DFT results

Task: estimate the DFT-PBE result for Mn₂FeCo (P4/mmm, #123).
Answer: atomic volume 11 Å3/atom